First-principles data

compound	space group	case	theory	result
HfSn$_{3}$O$_{8}$	C222	on the lattice of HfTi3O8	r²SCAN	mean distance to the closest neighbouring atom 1.955 Å; average distance from the Sn site to its 6 nearest neighbors 1.984 Å
ordered Ba$_{0.5}$Ca$_{0.5}$TiO$_{3}$	I$\bar{4}$2m	on the lattice of SrCaTi2O6	PBEsol	mean distance to the closest neighbouring atom 2.060 Å; average distance from the Ba site to its 12 nearest neighbors 2.733 Å
ScInNb$_{2}$O$_{8}$	P2	+1.5% shear strain between [001] and [010]	PBEsol	mean distance to the closest neighbouring atom 1.944 Å; shortest center-to-vertex distance in the Sc coordination polyhedron 2.055 Å; d$_{max}$ from Sc to its first coordination shell 2.225 Å
ordered WS$_{1.5}$Se$_{0.5}$	P3m1	+2.4% biaxial strain in the (0001) plane, other dimensions held	PBE+D3(BJ)	mean distance to the closest neighbouring atom 2.447 Å; shortest center-to-vertex distance in the Se coordination polyhedron 2.541 Å; d$_{max}$ from Se to its first coordination shell 2.541 Å
LiHg$_{3}$Ga$_{3}$Bi	P4mm	on the lattice of LiTl3Ga3Bi	PBEsol	mean distance to the closest neighbouring atom 2.952 Å; average distance from the Hg site to its 13 nearest neighbors 3.347 Å
TiGe$_{2}$S$_{2}$O$_{4}$	P1	on the lattice of SnGe2S2O4	r²SCAN	mean distance to the closest neighbouring atom 1.858 Å; average distance from the Ti site to its 2 nearest neighbors 1.787 Å
NiCuAl2	P4/mmm	+2% biaxial strain in the (001) plane, other dimensions held	PBE	mean distance to the closest neighbouring atom 2.559 Å; shortest center-to-vertex distance in the Ni coordination polyhedron 2.539 Å; d$_{max}$ from Ni to its first coordination shell 2.539 Å
Sr$_{2}$BiTaO$_{6}$	Pmm2	on the lattice of Ca2BiTaO6	r²SCAN+rVV10	mean distance to the closest neighbouring atom 2.080 Å; average distance from the Sr site to its 6 nearest neighbors 2.644 Å
BaSrPd4Sb4	C2/m	on the lattice of BaSrPd4As4	PBE	mean distance to the closest neighbouring atom 2.710 Å; average distance from the Sb site to its 5 nearest neighbors 2.621 Å
NbMoS4	P-6m2	+3% biaxial strain in the (0001) plane, other dimensions held	PBE+D3(BJ)	mean distance to the closest neighbouring atom 2.457 Å; shortest center-to-vertex distance in the Mo coordination polyhedron 2.441 Å; d$_{max}$ from Mo to its first coordination shell 2.441 Å
Tl6SeO6	R-3	on the lattice of Tl6TeO6	PBE	mean distance to the closest neighbouring atom 2.113 Å; average distance from the Se site to its 6 nearest neighbors 1.870 Å
niobium disulphide (NbS$_{2}$)	-	isolated sheet, on the lattice of NbSe2	PBEsol	mean distance to the closest neighbouring atom 2.491 Å; vertical distance between the top and bottom atoms 3.035 Å; average distance from the S site to its 3 nearest neighbors 2.491 Å
GeSSe	P2$_{1}$/m	on the lattice of SnSSe	PBE+D3(BJ)	mean distance to the closest neighbouring atom 2.516 Å; average distance from the Ge site to its 6 nearest neighbors 2.577 Å
TaNbO$_{5}$	Pm	+1.6% biaxial strain in the (001) plane, other dimensions held	PBEsol	mean distance to the closest neighbouring atom 1.946 Å; shortest center-to-vertex distance in the Nb coordination polyhedron 1.880 Å; d$_{max}$ from Nb to its first coordination shell 2.242 Å
ordered W$_{0.75}$Mo$_{0.25}$Se$_{2}$	Pmm2	+1.5% biaxial strain in the (010) plane, other dimensions held	PBE+D3(BJ)	mean distance to the closest neighbouring atom 2.541 Å; shortest center-to-vertex distance in the Se coordination polyhedron 2.536 Å; d$_{max}$ from Se to its first coordination shell 2.544 Å
Nb5MoC3N3	P3m1	+1.5% biaxial strain in the (0001) plane, other dimensions held	r²SCAN	mean distance to the closest neighbouring atom 2.206 Å; shortest center-to-vertex distance in the Nb coordination polyhedron 2.179 Å; d$_{max}$ from Nb to its first coordination shell 2.335 Å